Computed values

clean Ru(0001) surface, reaction RuO4 → RuO3* + O* at a full inhibitor layer of methanethiol (bound by MeSH → CH3S* + ½ H2; 6.3 per nm²), less one molecule per cell,, 1.57 nm² surface unit cell / r2SCAN+rVV10 (remark: not checked against measurements; the inhibitors move aside, over an unknown barrier) / reaction energy (from the separated reactants to the adsorbed products) -4.94 eV
Si(110) covered by a monolayer of hydrogen (one atom bound to each uppermost Si), reaction AsH3 → AsH2* + H* (opening one of the surface's Si-Si bonds), 1.25 nm² surface unit cell / optB88-vdW//r2SCAN+rVV10 (remark: not checked against measurements) / reaction energy (from the separated reactants to the adsorbed products) 0.02 eV
hydroxylated m-ZrO2(-111), bridging OH coverage 4.5 nm⁻², reaction O-H* + butanal → O-(butanal·H)*, 1.33 nm² surface unit cell / optB88-vdW//r2SCAN+rVV10 (remark: not checked against measurements) / reaction energy (from the separated reactants to the adsorbed products) -0.55 eV
α-cristobalite SiO2(101) with 4.9 single silanols per nm², reaction O-Si(OEt)3* + H → O-Si(OEt)2(OCHMe)* + H2 (hydrogen abstraction by a radical; following O-H* + Si(OEt)4 → O-Si(OEt)3* + EtOH; the grafted Si is bonded to one O of the surface), 1.63 nm² cell / HSE06-D3(BJ)//r2SCAN+rVV10 (remark: not checked against measurements) / reaction energy (from the separated reactants to the separated products) -0.19 eV / reaction energy (from the separated reactants to the adsorbed products, before desorption) -0.24 eV / desorption energy of the gaseous product 0.05 eV
elementary step CHCH(CH)O* + O* → CHCH(C)O* + OH* on Ir(211) / r2SCAN+rVV10//rev-vdW-DF2 (remark: not checked against measurements) / reaction energy (each species adsorbed separately) 0.18 eV
reaction H2* + Cl* → HCl* + H* on Mo/Si-terminated tetragonal MoSi2(110) / optB88-vdW//rev-vdW-DF2 (remark: not checked against measurements) / reaction energy (each species adsorbed separately) 1.33 eV
the reaction Ni(CH3C(O)CHC(CH2)O)(acac)* → Ni(acac)* + CH3C(O)CHC(CH2)O* on Ni/Si-terminated NiSi(111), acac: acetylacetonate / r2SCAN+rVV10//rev-vdW-DF2 (remark: this method puts whole depositions too far uphill; close to its periodic image, so may depend on the cell's size) / reaction energy (each species adsorbed separately) -1.11 eV
Al(CH3)Br* → Al(CH3)* + Br* on Al/Sc-terminated Al3Sc(111) / RPBE//rev-vdW-DF2 (remark: this method puts whole depositions too far uphill) / reaction energy (each species adsorbed separately) -0.01 eV
a-SiCN:H with 39 at.% H (modeled as Si36N22C28H54), reaction Si-C + HBr → Si-Br + H-C of one molecule with one Si-C bond, attack on Si bonded to 1 N and 3 C, cleaving one typical 1.87 Å bond to C that carries 2 H and 2 Si, at 105°, 113° and 117° to that bond / r2SCAN+rVV10 (remark: this method missed its lab check on reaction energies; the glass is a bond-switching model) / reaction energy (from the free gas and the empty glass, negative if favourable) 0.33 eV
Al(CH3CH(CH2)CH3)3Cl* → Al(CH3CH(CH2)CH3)3* + Cl* on the Al-terminated θ-CuAl2(001) surface / r2SCAN+rVV10//rev-vdW-DF2 (remark: this method puts whole depositions too far uphill) / reaction energy (each species adsorbed separately) 0.06 eV
the reaction Mo(PhEt)* + O* → Mo(cyclo[C(CHCH3)CHCHCHCHCH])* + OH* on Mo(111), PhEt: ethylbenzene / rev-vdW-DF2 (remark: this method puts whole depositions too far uphill) / reaction energy (each species adsorbed separately) 0.38 eV
amorphous Si3N4 surface with 4.3 NH2 nm⁻² and 4.3 NH nm⁻², reaction benzaldehyde → C7H6O* (in which the surface's Si-N bond parts), 1.16 nm² surface unit cell / r2SCAN+rVV10 (remark: not checked against measurements; its edge-sharing tetrahedra may be unusually reactive; one patch of a glass that a learned potential made; the slab has a lower form) / reaction energy (from the separated reactants to the adsorbed products, with the surface annealed) -1.45 eV
the reaction CH3NC(CH3)(O)NCH3* + O* → CH3NC(CH3)(O)NCH2* + OH* on Co(0001) / RPBE//rev-vdW-DF2 (remark: not checked against measurements) / reaction energy (each species adsorbed separately) 0.27 eV
reaction Ti(NH3)CpCl2* → Ti(HCl)(NH2)CpCl* on N/Ti-terminated TiN(100) / rev-vdW-DF2 (remark: this method puts whole depositions too far uphill; close to its periodic image, so may depend on the cell's size) / reaction energy (each species adsorbed separately) 1.40 eV
reaction Ni(iPr-dad)2* → Ni(iPr-dad)* + iPr-dad* on Ni-terminated δ-Ni2Si(100) (axes b < a < c), iPr-dad: 1,4-diisopropyl-1,4-diazabutadiene / RPBE//rev-vdW-DF2 (remark: this method puts whole depositions too far uphill) / reaction energy (each species adsorbed separately) -1.59 eV
Cl-terminated Si0.5Ge0.5(100)-(2×1) surface with one Cl per dimer atom, etch step (*Ge)(*GeCl)(*Si)SiCl → the surface without it + SiCl2(g) (SiCl2 leaving, with its neighbour's Cl), surface unit cell of 1.22 nm² / rev-vdW-DF2//r2SCAN+rVV10 (remark: r2SCAN+rVV10 missed its lab check on desorption; for the first to leave a perfect terrace; one random arrangement of the alloy; other bonds change too) / reaction energy (to the separated products) 3.44 eV
SiClF3(ads) → SiClF2(ads) + F(ads) on Si-terminated Mo3Si(110) / r2SCAN+rVV10//rev-vdW-DF2 (remark: not checked against measurements) / reaction energy (each species adsorbed separately) -0.56 eV
bond scission of adsorbed CH3O that gives HCHO* and H* on rhodium (211) / r2SCAN+rVV10//rev-vdW-DF2 (remark: not checked against measurements; the slab's lower magnetic state isn't used) / reaction energy (each species adsorbed separately) -0.11 eV
Al(CH3)Cl* → AlCl* + CH3* on Ni(111) / r2SCAN+rVV10//rev-vdW-DF2 (remark: this method puts whole depositions too far uphill) / reaction energy (each species adsorbed separately) -0.14 eV
surface reaction BC(ads) → B(ads) + C(ads) on Al3Ta(110) with Al termination / rev-vdW-DF2 (remark: not checked against measurements) / reaction energy (each species adsorbed separately) 1.61 eV
a-Si2N2O (NH2: 1.7 nm⁻², OH: 3.4 nm⁻², NH: 3.4 nm⁻²), reaction AsH3 → AsH2* + H* (with the H going to the surface's N or O, opening one of the surface's Si-N bonds), 1.18 nm² surface unit cell / rev-vdW-DF2//r2SCAN+rVV10 (remark: not checked against measurements; its edge-sharing tetrahedra may be unusually reactive; one patch of a glass that a learned potential made; the slab has a lower form) / reaction energy (from the separated reactants to the adsorbed products, with the surface annealed) -0.12 eV
the reaction HN(CH3)2* → N(CH3)2* + H* on Mo/N-terminated β-Mo2N(001) / rev-vdW-DF2 (remark: not checked against measurements) / reaction energy (each species adsorbed separately) -0.06 eV
Langmuir–Hinshelwood reaction Al(CH3)3* + Ti(N(CH3)2)2Cl2* → Al(CH3)3Cl* + Ti(N(CH3)2)2Cl* on the Al-terminated (110) facet of γ-phase TiAl / r2SCAN+rVV10//rev-vdW-DF2 (remark: this method puts whole depositions too far uphill; the slab's lower magnetic state isn't used) / reaction energy (each species adsorbed separately) 0.60 eV
otherwise H-terminated Ge(001)-2×1 with +1.5% in-plane strain, reaction Cl* + H* → HCl(g) (recombinative desorption) with one atom from each of two neighbouring top atoms that aren't dimerised (GeH-Cl and GeH-H), surface cell area 2.64 nm² / RPBE//r2SCAN+rVV10 (remark: not checked against measurements) / reaction energy (to the separated products) 0.16 eV / reaction energy (to the adsorbed products, before desorption) 0.23 eV / desorption energy of the gaseous product -0.07 eV